Computed values

With DFT-HSE06, we obtain for LaBiO4 (I4_1/a) an electronic dielectric constant of 4.55, a refractive index of 2.13, an optical birefringence of 0.043, a sub-gap reflectivity R of 0.131 and an electronic polarisability of 11.6 Å³ per formula unit. Calculations on electrons in NaNbO2 (P6_3/mmc) with r2SCAN + spin-orbit coupling yield a Seebeck coefficient S at T = 600 K and doping concentration 1e+18 cm⁻³ of -770 μV/K, a Seebeck coefficient S at T = 600 K and doping concentration 1e+19 cm⁻³ of -572 μV/K, a Seebeck coefficient S at T = 600 K and doping concentration 1e+20 cm⁻³ of -375 μV/K and a Seebeck coefficient S at T = 600 K and doping concentration 1e+21 cm⁻³ of -192 μV/K. Calculations on Nb4O5 (P4_2/nmc) with DFT-r2SCAN yield a ∂Pa/∂T at constant strain at 300 K of 4.0 MPa/K, a compressive thermal stress along b per unit temperature rise in a fixed cell at 300 K of 4.0 MPa/K and a temperature derivative of thermal pressure in the c direction at 300 K of 4.1 MPa/K. With DFT-r2SCAN, we obtain for marcasite LiO2 (Pnnm) (remark: without LO-TO splitting) an ω_max(Γ) of 1247 1/cm. With DFT-r2SCAN, we obtain for ordered Mg0.75Zn0.25O (Pmmm) (T = 600 K) a cubic anharmonic force as a percentage of the harmonic force at classical thermal displacements of 19, a percent 4-phonon contribution to τ⁻¹ of heat-carrying phonons of 16 and a percentage of lattice thermal conductivity from wave-like tunnelling of 10. With DFT-r2SCAN, we obtain for SrMn2P2 (I4/mmm) (T = 600 K) a phonon thermal conductivity (κph) of 2.4 W m-1 K-1, an isotopically pure lattice thermal conductivity of 2.4 W m-1 K-1, a lattice thermal conductivity at a crystallite size of 100 nm of 2.0 W m-1 K-1, a thermal diffusivity α (lattice only) of 1.2 mm²/s, a ρc_v of 2.05 MJ/(m³ K) and an anharmonic phonon linewidth as a percentage of phonon frequency (weighted by heat capacity) of 2.9. Calculations on electrons in AgBS2 (R3c) with HSE06 + spin-orbit coupling yield a Seebeck coefficient S at T = 300 K and doping concentration 1e+18 cm⁻³ of -665 μV/K, a Seebeck coefficient S at T = 300 K and doping concentration 1e+19 cm⁻³ of -467 μV/K, a Seebeck coefficient S at T = 300 K and doping concentration 1e+20 cm⁻³ of -272 μV/K and a Seebeck coefficient S at T = 300 K and doping concentration 1e+21 cm⁻³ of -100 μV/K. With r2SCAN+rVV10, we obtain for SrMnGe (P4/nmm) a root-mean-square displacement of Sr along one axis at 0 K of 0.043 Å, a root-mean-square displacement of Mn along one axis at 0 K of 0.047 Å and a root-mean-square displacement of Ge along one axis at 0 K of 0.043 Å.